Calculated properties

EAM (force field) predicts that Fe6PdNi5 (space group Cmmm) has a B0 of 139 GPa. r²SCAN predicts that nickel substituting for cobalt (6-fold site) in AlCo4Y (space group P-6m2, hexagonal) (1 in 24) has a substitution energy of -0.04 eV. GGA-PBEsol predicts that the (110) surface of RuNi2Cu (space group P4/mmm) (5.4 Å film) has a computed band gap of 0.00 eV. HSE predicts that a neutral vacancy on the tellurium sublattice in Mg2SeTe (space group R3m, rhombohedral) (52-atom cell) has a mean outward relaxation of the nearest neighbours around the defect of -0.280 Å and a largest atomic shift in the host crystal of 0.585 Å. HSE gives a neutral Se-on-S antisite in La4IrSe2S (space group P2/m) (32-atom cell) a N(E) within ~0.4 eV of EF of 0.494 states/eV per atom. MACE-MPA-0+D3(BJ) (machine-learned potential) predicts that bromine substituting for oxygen (2-fold site) in benitoite-type BaSi4O9 (1 in 18) has a substitution energy of 5.59 eV. HSE gives Al3AgNiCo (space group I4/mmm, tetragonal) a N(E) within ~0.4 eV of EF of 0.377 states/eV per atom, a Hill shear modulus of 37.15 GPa, a Young's modulus (Voigt–Reuss–Hill average) of 102.2 GPa, a ΔH_mix relative to Co2AgAl3 (P4/mmm) and Ni2AgAl3 (P4/mmm) of 49.30 meV per atom, a Poisson's ratio (Voigt–Reuss–Hill average) of 0.375 and an aggregate compressional wave velocity VP of 5.363 km s⁻¹. PET-OMAD-S (machine-learned potential) predicts that arsenic substituting for germanium in Pd3BaGe (space group Imma, orthorhombic) (1 in 6) has a substitution energy of -0.09 eV. AM05 gives Al2Au4YMg (space group R-3m, rhombohedral) a N(E) within ~0.4 eV of EF of 0.369 states/eV per atom. r2SCAN+D3(BJ) gives antimony substituting for selenium (site 2 of 2) in PtSeTe (space group C2/m, monoclinic) (1 in 12) a N(E) within ~0.4 eV of EF of 0.289 states/eV per atom. GGA-PBEsol gives Zn2AuY3 (space group P-3m1, trigonal) a softest optical mode frequency at q = 0 (negative if unstable) of 45.86 1/cm. r²SCAN predicts that a (010)-oriented IrRuO4 surface (space group Cmmm, orthorhombic) (12.6 Å film) has a N(E) within ~0.2 eV of EF of 0.548 states/eV per atom. HSE gives a neutral vacancy on the manganese sublattice (4-fold site) in Mn2FeS4 (space group Cm, monoclinic) (28-atom cell, from the pure elements) (remark: doubtful: it includes the strain energy of another functional's geometry) a defect formation energy of 1.14 eV. GGA-PBEsol predicts that a neutral vacancy on the antimony sublattice in Pd2YSb (space group P6_3/mmc, hexagonal) (32-atom cell, from the pure elements) has a defect formation energy of 2.84 eV. r2SCAN+D4 gives Ca5MgS6 (space group C2/m) (remark: doubtful) an electron effective mass m* of 0.43 m0. GGA-PBEsol gives LaK3Br6 (space group R-3, rhombohedral) (remark: doubtful) a hole conductivity effective mass (directional harmonic mean) of 7.029 m0. HISS predicts that a (111)-oriented ReTl2Cl6 surface (space group Fm-3m, cubic) (5.6 Å film) (remark: not the ground state) has an ionization potential (IP) of 7.44 eV. HSEsol predicts that the (11-20) surface of AuCu2Sn3 (space group R-3) (7.3 Å film) has a computed band gap of 0.00 eV. GGA-PBEsol predicts that a (010) film of WPt3Ni (about 14 Å thick (on the ordered crystal's own axes), with Pd for the outermost Pt) has a workfunction of 4.85 eV. r²SCAN gives a two-dimensional structure of Si2Te (space group Cmcm, orthorhombic) (2 layers) a N(E) within ~0.2 eV of EF of 0.066 states/eV per atom. HSE gives VTiZr3N5 (space group Imm2, orthorhombic) (remark: not the ground state) a net magnetization of 0.21 Bohr magnetons per atom. r2SCAN+rVV10 predicts that Pt3AgCu8 (space group C2/m) has a volume per atom of 12.8 Å³/atom. HISS predicts that a (11-20)-oriented CoCuS2 surface (space group R-3m, rhombohedral) (11.6 Å film) has an E_vac − E_CBM of 4.76 eV. GAM gives Al2AsSb (space group I-42d, tetragonal) a heat of formation of 0.29 eV per atom. r²SCAN predicts that a (11-20)-oriented Al2AgAu2Ca surface (space group P-3m1, trigonal) (6.6 Å film) has a N(E) within ~0.2 eV of EF of 0.447 states/eV per atom. PBEsol+DMFT gives FeTlSe2 (space group C2/m, monoclinic) (remark: not the ground state) a maximum dynamically screened moment of a d shell in the paramagnetic state of 0.822 μ_B, a maximum equal-time d-shell moment of 2.014 μ_B and a mass enhancement m*/m of 1.778. r²SCAN gives the (0001) surface of Y2Pt6P (space group R-3m) (5.7 Å film) a mean nearest-neighbor separation of 2.464 Å, a film thickness measured between the outermost atomic centers of 3.244 Å and a shortest interatomic distance of 2.336 Å. GGA-PBEsol predicts that PdCo3Fe4 (space group I4/mmm, tetragonal) has an a-axis length of 3.835 Å and a unit-cell edge length c of 12.60 Å. MACE-MPA-0 (machine-learned potential) gives Al3PtNb2 (space group P6_3/mmc, hexagonal) a heat of formation of -0.68 eV per atom. r²SCAN predicts that a neutral vacancy on the rhodium sublattice in Co2RhFe3 (space group P4/mmm, tetragonal) (24-atom cell) has a N(E) within ~0.4 eV of EF of 0.481 states/eV per atom, a spin polarisation near the Fermi level of -44.18 %, a net spin magnetization integrated over the cell of 54.64 μ_B and a maximum atom-resolved spin moment of 3.277 μ_B. r2SCAN+rVV10 gives a neutral interstitial oxygen atom in AlCu5Ag6 (space group Amm2, orthorhombic) (36-atom cell) a N(E) within ~0.4 eV of EF of 0.271 states/eV per atom. GGA-PBEsol gives HgAg2GeS3Te (space group Cm, monoclinic) a computed band gap of 0.00 eV.